The (101) facet of NiPd5 (P4/mmm) (5.3 Å film) was studied in HISS (remark: doubtful), where its work function φ equals 4.73 eV.
IrF4 (iridium(IV) fluoride) (Fdd2) was studied in DFT-HSE06, where its theoretical band gap E_g equals 1.78 eV.
Ca3GeP6Sn5 (Cm) was studied in DFT (LDA), where its average DOS within approximately ±0.4 eV of the Fermi level equals 0.131 states/eV per atom.
The (100) facet of Hf2ScSi2 (P4/mbm) (14.0 Å film) was studied in r2SCAN+SOC (remark: doubtful: it includes the strain energy of another functional's geometry), where its surface energy γ equals 2.19 J/m2.